First-principles data

## N replacing O near the interface of an amorphous HfO2 layer on amorphous InGa3Zn2O8, 1.5 Å deep in the a-InGa3Zn2O8 layer measured from interface 1, bonded to 2 Ga and 1 Hf
TASK results
remark: one site in one model; shallow levels aren't counted; includes a wider rearrangement of the stack; a more oxidized form may be more stable; its depth differs with its charge
most stable defect charge state with the Fermi energy at the amorphous InGa3Zn2O8 valence-band edge: 5 e
q(EF = E_CBM), a-InGa3Zn2O8: -1 e

## near-interfacial Cu_i defect in an a-Al2O3/a-InGa3Zn2O8 stack, site in a-InGa3Zn2O8 at 1.0 Å from interface no. 2, coordinated by 4 O in the +3 state and by 2 O in the +1 state
r2SCAN meta-GGA results
remark: one site in one model; shallow levels aren't counted; includes a wider rearrangement of the stack; the defect moves or rebonds away from this site
most stable defect charge state with the Fermi energy at the amorphous InGa3Zn2O8 valence-band edge: 3 e
q(EF = E_CBM), a-InGa3Zn2O8: 2 e